MgCdSn2As4 (No. 82), gold dopant on a cadmium site, sublattice concentration 1/8 / r2SCAN / substitution energy 1.35 eV
Hf3S4Te2 (C2/m), Bi substituting for Hf (5-fold site), 1 in 9 / HSE06+D3(BJ) / substitution energy 4.31 eV
NbMo3S3Se5 (No. 8), tellurium dopant on a selenium site (site 3 of 5), sublattice concentration 1/10 / r2SCAN+D3(BJ)+SOC (remark: doubtful: it includes the strain energy of another functional's geometry) / substitution energy 0.75 eV
Nb3S4 (No. 176), molybdenum dopant on a niobium site, sublattice concentration 1/12 / HSE06 / substitution energy 0.89 eV
Nb4O5 (No. 137), ruthenium dopant on a niobium site, sublattice concentration 1/16 / HSE06 (remark: doubtful: it includes the strain energy of another functional's geometry) / substitution energy 3.27 eV
NaYSSe (R3m), I substituting for Se, 1 in 7 / LDA (remark: doubtful: it includes the strain energy of another functional's geometry) / substitution energy 0.89 eV
Zr2Zn3Ga3 (No. 47), silicon dopant on a gallium site (next to 2 Ga, 6 Zn and 4 Zr), sublattice concentration 1/12 / PET-MAD-S 1.6 (machine-learned potential) / substitution energy 0.12 eV
HfZr2TiO8 (No. 12), nitrogen dopant on an oxygen site (next to 1 Hf and 2 Zr), sublattice concentration 1/24 / SevenNet-l3i5 (machine-learned potential) / substitution energy 5.24 eV
Sb2AsS2 (No. 12), gallium dopant on an antimony site (3-fold site), sublattice concentration 1/12 / rVV10 / substitution energy 0.13 eV
Sr2AuAg3Al4 (No. 21), tin dopant on an aluminum site (site 2 of 3), sublattice concentration 1/12 / PBEsol / substitution energy -0.28 eV
Ba2SrSb2 (No. 164), tin dopant on an antimony site, sublattice concentration 1/12 / BEEF-vdW (remark: doubtful: it includes the strain energy of another functional's geometry) / substitution energy 1.52 eV
scheelite-type zirconium germanate, boron dopant on a germanium site, sublattice concentration 1/8 / LDA (remark: doubtful: it includes the strain energy of another functional's geometry) / substitution energy 1.67 eV
ordered Hg0.5Zn0.5Te (No. 122), antimony dopant on a tellurium site, sublattice concentration 1/16 / r2SCAN / substitution energy 1.24 eV
CdSiN2 (Pna21), C substituting for N (site 2 of 2), 1 in 16 / PBEsol / substitution energy 3.56 eV
TiNbGe (I4/mmm), W substituting for Nb, 1 in 10 / r2SCAN / substitution energy 0.52 eV
delta-hafnium nitride, gallium dopant on a hafnium site, sublattice concentration 1/16 / HSE06 (remark: doubtful: it includes the strain energy of another functional's geometry) / substitution energy 4.56 eV